Simulation summary

| Compound | Symmetry | Case | Method | Remark | Ballistic electrical conductance for a chemical potential shift of -0.2 eV [G₀] | Ballistic electrical conductance for a chemical potential shift of -0.1 eV [G₀] | Ballistic electrical conductance for a chemical potential shift of +0.1 eV [G₀] | Ballistic electrical conductance for a chemical potential shift of +0.2 eV [G₀] |
|---|---|---|---|---|---|---|---|---|
| TaC | Fm-3m, No. 225 | freestanding [100]-oriented nanowire, 0.44 nm in diameter,, 6 atoms per unit cell, composition Ta3C3, T = 300 K, transport along the wire axis | PBEsol + non-self-consistent spin-orbit coupling on rescaled r²SCAN geometries | not checked against measurements; very sensitive to the Fermi level | 1.00 | 1.00 | 1.93 | 2.73 |